[r2SCAN] ZB GaAs, Sn dopant on a Ga site adjacent to a H interstitial defect, charge 0, atom: As with 3 Ga at 2.45 Å and 1 Sn at 2.83 Å, 2.8 Å from the defect: Bader charge of As (ground state) = -0.67 e, change in the Bader charge of As (from the perfect crystal) = 0.00 e
[r2SCAN+rVV10] ScF3(100) at its fivefold site, ligand transfer F* + AlCl(CH3)2 → CH3* + AlFCl(CH3), which hands CH3 to a top Sc atom (originally bonded to 5 F; already with 2 CH3 in place of as many F), 1.62 nm^2 surface supercell (remark: not checked against measurements; other bonds change too): reaction energy (from the separated reactants to the adsorbed products, before desorption) = 0.15 eV
[rev-vdW-DF2] the reaction Al(CH3)ClI* → Al(CH3)Cl* + I* on Al/Cu-terminated θ-CuAl2(101) (remark: this method missed its lab check): activation barrier from the adsorbed reactant = 0.14 eV, energy of the transition state relative to the gas-phase reactant = -1.44 eV
[r2SCAN+rVV10] amorphous SiO2 with 4.1 OH per nm², band of the bend of OH bonded to Si (mixed with the Si-O stretch of OH bonded to Si; motion of the slab's own bonds; the highest in wavenumber of 3 such; 2 modes per cell) at the reacting site before the step O-H* + O-Si(nPr)Cl2* → (O)2Si(nPr)Cl* + HCl (earlier: Si(nPr)Cl3 binds at O-H and loses Cl as HCl), 1.5 nm² cell (remark: such values missed their lab check in r2SCAN+rVV10; one small patch, and a learned potential made the glass): harmonic wavenumber (intensity-weighted mean) = 1041 cm-1, harmonic wavenumber with D in place of H = 931 cm-1
[HSE06 on r2SCAN+rVV10 geometries] wz-BeO with a cation-site Mg concentration of 50%, unstressed, disorder represented by a single Be24Mg24O48 quasirandom cell (remark: this method missed its lab check): theoretical band gap (counting any defect levels) = 6.19 eV
[transition-state theory with Eckart tunneling on ωB97M-V//ωB97X-D3(BJ)] gas-phase protolysis Pt(CH3)3Cp + CH3OH → Pt(CH3O)(CH3)3 + CpH (remark: this method missed its lab check on rates): log10 of the reaction probability per collision (100 °C, high-pressure limit) = -20.3, log10 of the reaction probability per collision (200 °C, high-pressure limit) = -16.6, log10 of the reaction probability per collision (300 °C, high-pressure limit) = -14.7, log10 of the reaction probability per collision (400 °C, high-pressure limit) = -13.3
[DD-PBE0 on HSE06 geometries] monoclinic Ga2O3, Fe dopant on a Ga site adjacent to a Zr dopant on a Ga site, charge +1, spin 5/2, on the Ga site with 6 O at a mean 2.00 Å and the Ga site with 6 O at a mean 2.00 Å, about C1 symmetry, nucleus: Zr with 6 O at 2.01 to 2.17 Å, part of the defect, 3.13 Å from the atom with the most spin (remark: hardly checked against measurements for such a metal; the isotropic part lacks core polarization): axial ⁹¹Zr hyperfine coupling b (A∥ = a + 2b) = -0.21 MHz
[r2SCAN ΔSCF on r2SCAN+rVV10 geometries] bare anatase TiO2(101), surface Ti atom (bonded to 5 O, and to F of the adsorbate; 0.5 Å below the adsorbate-free surface's top heavy atom; one of 2 alike) beside reacted NF3 (split into NO (with O from the slab, with no bond to the surface) and 3 × F (on Ti)), coverage 0.86 per nm² (remark: its lab check passed, but had no case like this; other products may be lower; less sure for a transition metal in a compound): core-level Ti 2p3/2 binding-energy shift (relative to the substrate's own line) = 0.27 eV, initial-state part of the Ti 2p3/2 shift (relative to the substrate's own line) = -0.06 eV, final-state (screening) part of the Ti 2p3/2 shift (relative to the substrate's own line) = 0.33 eV
[DD-PBE0 on HSE06 geometries] m-HfO2, Nb dopant on a Hf site adjacent to a Sn dopant on a Hf site, defect charge -2, electron spin 1/2, point symmetry ~C1: net spin on all the Hf atoms = 0.04 electrons, net spin on all the Nb atoms = 0.76 electrons, net spin on all the O atoms = 0.20 electrons, net spin on all the Sn atoms = 0.00 electrons
[DD-RSH-CAM] InAlP2 (P-4m2, #115), Sr dopant on an In site: distance from the Sr atom to its nearest neighbour, P (charge +2) = 2.88 Å, displacement of the Sr atom from the lattice site (charge +2) = 0.82 Å, distance from the Sr atom to its nearest neighbour, P (charge 0) = 2.80 Å, displacement of the Sr atom from the lattice site (charge 0) = 0.36 Å, distance from the Sr atom to its nearest neighbour, P (charge -1) = 2.79 Å, displacement of the Sr atom from the lattice site (charge -1) = 0.02 Å
[PBEsol] (111) BaTiO3/BaSnO3 perovskite SL, 1 and 1 cation planes in turn, stress-free, space group Fm-3m, pseudocubic axes a ≤ b ≤ c, single domain at 0 K and fixed strain (remark: the same calculation in r2SCAN+rVV10 missed its lab check): mean static permittivity = 32.4, static permittivity normal to the layers = 32.4, static permittivity along a = 32.4, static permittivity along b = 32.4, static permittivity along c = 32.4
[HSE06] La on Si's site near the interface of SiO2 on Si(001) (model 3), 2.0 Å into the amorphous SiO2 from interface 2, at a site bonded to 4 O (remark: one site in one model): net spin moment (charge state -1) = 0.00 μB, length of the La atom's shortest bond, to O (charge state -1) = 2.167 Å, intrinsic atomic orbital (IAO) charge of the La atom (charge state -1) = 1.24 e